Computed values

tetragonal KAgBr<sub>2</sub> [No. 129] by HSE06 => calculated direct gap E<sub>g</sub>,dir 3.432 eV